Computed values

At the PBE0-D3(BJ)/SMD//B3LYP-D4 level, the aqueous cleavage of the Si-O bond of Si(OH)2F-OH by two HF (associative reaction path, 1 M etchant as a preformed complex, 3 added explicit waters) (remark: this method missed its lab check; the change with temperature is unreliable) shows a log10 of the Eyring rate per bond in s⁻¹ (80 °C, 1 mol/L of preassociated etchant) of 4.5.
At the HSE06 on r2SCAN geometries level, an O atom (bonded to 1 In, 2 Ga and 1 Zn; 3.26 Å from the defect) at an O vacancy (charge +2; the missing O was bonded to 2 In, 1 Ga and 1 Zn; nearest metals In at 2.4 Å, In at 2.5 Å, Ga at 2.6 Å, Zn at 2.9 Å and Zn at 3.0 Å) in amorphous In-Ga-Zn oxide (In:Ga:Zn = 3:2:1) (remark: such values missed their lab check; a learned potential made the glass) shows a quadrupole coupling C_Q of ¹⁷O of 2.13 MHz.
According to r²SCAN, Ti on Mo's site next to a vacancy of S in 2H-MoS2 in P63/mmc (2H polytype, at the measured lattice, charge -2) (remark: the vacancy's electrons may be shared out unevenly) has a Bader charge of Mo (mean over 2 atoms 4.1 Å from the defect's centre) of 1.21 e.
According to r²SCAN, Rh in solid solution in CoSi2 in Fm-3m (element-rich limits at μi = μi(pure element) or where a vacancy formation energy reaches zero, other compounds neglected) (remark: this method missed its lab check; this route is in doubt) has an equilibrium activation energy of diffusion by Co vacancies, from its most stable site (Co-rich) of 5.12 eV, an equilibrium activation energy of diffusion by Si vacancies, from its most stable site (Co-rich) of 3.84 eV, an equilibrium activation energy of diffusion by Co vacancies, from its most stable site (Si-rich) of 3.28 eV and an equilibrium activation energy of diffusion by Si vacancies, from its most stable site (Si-rich) of 5.70 eV.